DFT results

1. freestanding (111)-oriented film of cubic ZrO2 (P-43m, 5 cation layers thick), at -3% biaxial strain, bare, held to its symmetry: one-shot HSE06 on r2SCAN+rVV10 orbitals and geometries (remark: this method missed its lab check; keeps its phase only while its symmetry is held; the k-mesh can miss a band edge) IE from the bulk valence band edge (P⁺ face) 8.06 eV, ionization energy (IE) from the bulk VBM at the face with negative polarization charge 8.56 eV
2. c-elemental silicon, interstitial gold (Au_i), overall spin moment 0 μB when the defect charge is +1, 1 μB when it is 0: HSE06 (remark: one charge is never the lowest (negative U); from an extrapolated curve; such values missed their lab check) E(q = 0, Req of q = +1) − E(q = 0, Req of q = 0) 0.18 eV
3. vanadium substituent on the W sublattice of unsupported monolayer 2H-WSe2: HSE06 (remark: such sites, shapes and spins missed their lab check) net spin polarization N_↑ − N_↓ in the +1 charge state 2 Bohr magnetons, minimum V–Se distance for defect charge +1 2.48 angstrom, q_Bader(V), charge state +1 1.30 e, net spin polarization N_↑ − N_↓ in the 0 charge state 1 Bohr magnetons, minimum V–Se distance for defect charge 0 2.45 angstrom, q_Bader(V), charge state 0 1.30 e
4. tetragonal Ag2Lu (I4/mmm), crystal structure from r2SCAN: HSE06 + Boltzmann transport with a constant mean free path (remark: the same calculation in r2SCAN missed its lab check) Hall carrier concentration nH at 295 K (from the magnitude of the mean RH) 8.34 ×10²² cm⁻³, Hall mobility μH at 295 K per nanometer of mean free path 0.459 cm² V⁻¹ s⁻¹
5. Si–O cleavage reaction Si(CH3)(OH)2–OSiH3 + 2 HF in water (cluster model of low-k OSG), microsolvated by 3 additional H2O, c(preassociated etchant) = 1 mol/L, associative path: ωB97M-V/SMD//B3LYP-D4 (remark: this method missed its lab check) gas-phase electronic component of the free-energy barrier at 25 °C 52.5 kJ/mol, solvation contribution to the Gibbs free energy of activation (implicit solvent, 25 °C) -49.8 kJ/mol, zero-point energy contribution to the Gibbs free energy of activation at 25 °C 12.5 kJ/mol, thermal enthalpy term in the activation free energy at 25 °C -0.3 kJ/mol, −TΔS‡ at 25 °C 53.2 kJ/mol
6. silanol-terminated SiO2 (α-cristobalite, (101) face) with 4.9 single ≡Si–OH sites per nm², surface O atom (bonded to H and Si, and to Hf of the adsorbate; level with the adsorbate-free surface's top heavy atom) beside the adsorbed product of the step O-Hf(NEtMe)3* + O3 → O-Hf(NEtMe)2(NMeCHMe-OOOH)* (earlier: Hf(NEtMe)4 binds at O-H and loses NEtMe as HNEtMe), adsorbed at an areal density of 0.61/nm²: r2SCAN on r2SCAN+rVV10 geometries (remark: the product may have lower forms) ground-state Bader charge of O -1.48 e, q_Bader(O) with the core hole (hole charge included) -0.92 e
7. amorphous oxide with a metal composition of In:Ga:Zn = 1:1:2, In atom (bonded to 4 O; 3.83 Å from the defect) at interstitial H (charge -1; as a hydroxyl; nearest metals Zn at 2.3 Å, Zn at 2.4 Å, In at 2.5 Å, Zn at 2.8 Å and Zn at 3.1 Å): HSE06 on r2SCAN geometries (remark: such values missed their lab check, which had only other elements; a learned potential made the glass; metals trap two of the electrons, and in HSE06 such forms are almost never as stable as charge +1; the sign means little, as η is near 1) indium-115 quadrupolar coupling C_Q -344 MHz
8. gaseous InH3(NHMe2), name: (dimethylamine)trihydridoindium: PBE0-D3(BJ)//ωB97X-D3(BJ) (remark: not checked against measurements) IE_v 9.29 eV, adiabatic ionization energy (cation is a weakly bound complex of fragments) 7.29 eV
9. SiO2 on Si3N4 (model 2), O atom (bonded to 2 Si at 1.69 to 1.70 Å with an angle of 115°; 2.3 Å from the defect's centre; 2.1 Å into the amorphous Si3N4 from the interface) at a Si dangling bond (backed by three N) (charge 0; spin moment 1 μB; 2.3 Å into the amorphous Si3N4 from the interface) in a stack: PBEsol ΔSCF on HSE06 geometries (remark: atoms' shifts narrowly missed their lab check; one small model of the interface; the mean of any spin-split line; includes this model's interface dipole) oxygen 1s binding energy minus its average over the interior of the amorphous SiO2 lacking the defect -0.73 eV
10. the aqueous cleavage of the Si-O bond of Si(OH)3-OTi(OH)3 (a cluster model of a silicate of Ti) by HF with H3O⁺, 3 further explicit waters, etchant at 1 mol/L, its parts already together, associative path: PBE0-D3(BJ)/SMD//B3LYP-D4 (remark: this method missed its lab check; includes the metal's uptake of water; the metal may hold too few waters; forms with a further bridge, which can be much lower, were left out) Int3 adduct free energy vs. free reactants (25 °C) 32.4 kJ/mol, ΔG(separated reactants → TS4) at 25 °C (H transfer with Si–O bond breaking) 42.3 kJ/mol, Gibbs free energy of the product complex relative to the separated reactants at 25 °C -0.9 kJ/mol
11. alpha-Al2O3 (R-3c), W on Al's site, charge +3, no free-carrier scattering, 1e20 defects/cm³: PBEsol (partly with r2SCAN force constants) + T-matrix and Boltzmann transport (remark: the same calculation in r2SCAN missed its lab check on dopants that give free carriers) average phonon-defect relaxation rate 1/τ at 2 THz, mass mismatch only 5.0 ns⁻¹, average phonon-defect relaxation rate 1/τ at 3 THz, mass mismatch only 90 ns⁻¹, average phonon-defect relaxation rate 1/τ at 4 THz, mass mismatch only 510 ns⁻¹, average phonon-defect relaxation rate 1/τ at 6 THz, mass mismatch only 76 ns⁻¹, average phonon-defect relaxation rate 1/τ at 8 THz, mass mismatch only 66 ns⁻¹, average phonon-defect relaxation rate 1/τ at 12 THz, mass mismatch only 39 ns⁻¹
12. Li-Zr co-doped wurtzite GaN with 4.17% Li and 8.33% Zr on the cation sites, cell and ions relaxed to zero stress, single Ga42Zr4Li2N48 SQS cell: r2SCAN (remark: the same calculation in HSE06 missed its lab check) calculated band gap (counting any defect levels) 1.94 eV
13. clean W(110) surface, inhibitor layer of butyl(dimethylamino)dimethylsilane (bound by SiMe2(nBu)(NMe2) → SiC8H20N* + ½ H2), 1.48 nm² supercell: r2SCAN+rVV10 (remark: this method missed its lab check on layers' densities and losses) reaction energy per added molecule from 0 to 0.7 per nm² -1.93 eV, reaction energy per added molecule from 0.7 to 1.3 per nm² -1.69 eV, reaction energy per added molecule from 1.3 to 2 per nm² -0.81 eV, reaction energy per added molecule from 2 to 2.7 per nm² -0.13 eV
14. surface reaction BCl(ads) → B(ads) + Cl(ads) on Rh(111): harmonic transition-state theory on rev-vdW-DF2 (remark: this method missed its lab check on barriers) log10 of the forward rate constant in s⁻¹ at 200 °C 1.4, log10 of the forward rate constant in s⁻¹ at 300 °C 3.3, log10 of the forward rate constant in s⁻¹ at 400 °C 4.6, log10(k_rev/s⁻¹) at 300 °C, per site at unit coverages 6.0
15. cleavage of iodine from surface-bound SiHI, with SiH and I both staying adsorbed, on C54-TiSi2(111) terminated by silicon: harmonic transition-state theory on RPBE//rev-vdW-DF2 log10 of the forward rate constant in s⁻¹ at 200 °C 8.1, log10 of the forward rate constant in s⁻¹ at 300 °C 8.9, log10 of the forward rate constant in s⁻¹ at 400 °C 9.5, log10(k_rev/s⁻¹) at 300 °C, per site at unit coverages 9.6
16. 4H-SiC(0001), with one H on each top Si atom, after replacing 12.2 H per nm² by F, 0.98 nm² surface cell: r2SCAN+rVV10 (remark: a rebuilt layer, which a real surface needn't reach; from a provisional projection; on the hexagonally stacked one of this polytype's two terraces) mean ICOHP for F-Si pairs where the added F binds to 1 Si -9.07 eV, ICOBI_avg (F–Si) for added F with 1 F–Si bonds 0.70
17. monoclinic hafnium zirconate (Pc), vacancy–aluminum complex (V_O–Al_Zr), polar orthorhombic phase, Hf and Zr in alternate (001) planes, charge -1, on the O site with 2 Hf at 2.12 to 2.24 Å and 2 Zr at 2.15 to 2.26 Å, atom: Zr with 6 O at 2.06 to 2.27 Å, 2.1 Å from the defect: r2SCAN (remark: the vacancy's electrons may be shared out unevenly) ground-state Bader charge of Zr 2.09 e, Bader charge difference Δq of Zr (defective minus pristine crystal) -0.58 e
18. a-SiC:H (42 at.% H, Si40C44H60), one Ar atom: PBE0-D3(BJ) on r2SCAN+rVV10 geometries (remark: not checked against measurements; the glass is a bond-switching model) E_sol (most stable site, vs. free gas, < 0 if bound, median of 5 cells) 0.05 eV
19. amorphous In-Ga-O with In:Ga = 3:1, In atom (neighbours O at 2.06, 2.26, 2.30, 2.37 and 2.40 Å; H at 1.73 Å; nearest metal Ga at 2.94 Å; 1.73 Å from the defect) at an O vacancy holding one H (charge +1; as H on metal; the missing O was bonded to 4 In; nearest metals In at 2.1 Å, In at 2.2 Å, In at 2.3 Å, In at 3.0 Å and Ga at 3.3 Å): LAK ΔSCF on r2SCAN geometries (remark: not checked against measurements; a learned potential made the glass; without the cell's charged background, about 0.2 eV higher per unit of positive charge) ΔBE(In 3d) relative to the In mean in the defect-free film 0.42 eV
20. shorted SrRuO3(001)/BaTiO3(001)/SrRuO3(001) MFM stack (tetragonal P4mm ferroelectric, SrO electrode termination), 17 cation planes thick, ending in TiO2, cubic perovskite SrRuO3 strained to fit the film, abrupt single-domain model, with Hf in place of all the outermost cations at its top interface, polarized away from the top interface: LDA on r2SCAN+rVV10 geometries (remark: not checked against measurements; a band edge may be pinned at the Fermi level) ΔΦBn (top interface, vs. stoichiometric interface) -0.10 eV
21. reaction Ti(N(CH3)2)2(NH2)Cl2* → Ti(N(CH3)2)2(HCl)(NH)Cl* on N/Ti-terminated TiN(100): harmonic transition-state theory on r2SCAN+rVV10//rev-vdW-DF2 (remark: the same calculation in rev-vdW-DF2 missed its lab check on barriers; only an estimate, as no saddle converged) log10 of the forward rate constant in s⁻¹ at 200 °C -2.0, log10 of the forward rate constant in s⁻¹ at 300 °C 0.8, log10 of the forward rate constant in s⁻¹ at 400 °C 2.8, log10 of the reverse rate coefficient in s⁻¹ at 300 °C 12.4
22. amorphous In-Ga-O with In:Ga = 1:5, Ga atom (bonded to 4 O; 3.71 Å from the defect) at interstitial H (charge -1; as a hydroxyl; nearest metals Ga at 2.4 Å, Ga at 2.4 Å, In at 2.5 Å, In at 2.6 Å and Ga at 3.0 Å): r2SCAN (remark: not checked against measurements; a learned potential made the glass; metals trap two of the electrons, and in HSE06 such forms are almost never as stable as charge +1; without the cell's charged background, about 0.2 eV higher per unit of positive charge; with the core hole its sign may differ) initial-state gallium 1s core-electron binding energy minus its mean value in the film without defects -0.23 eV, ΔEB(Ga 1s, initial state) with respect to the same site in the defect-free cell -0.04 eV
23. the aqueous equilibrium [ZrF(OH)(H2O)6]²⁺ ⇌ [ZrF(OH)2(H2O)4]⁺ + H2O + H⁺: DLPNO-CCSD(T)/CBS//B3LYP-D4 plus ωB97M-V/SMD solvation with no outer waters and a literature proton hydration energy (remark: the same calculation in ωB97M-V/SMD missed its lab check; the method's mean absolute error on like measurements is 4.4 log units) −log₁₀ Ka (T = 25 °C) -1.8
24. cubic iridium (Fm-3m), carbon atoms inserted at random interstitial positions, 2.9 defects per 100 lattice sites: PBEsol density of states at the Fermi level 0.91 states/(eV atom)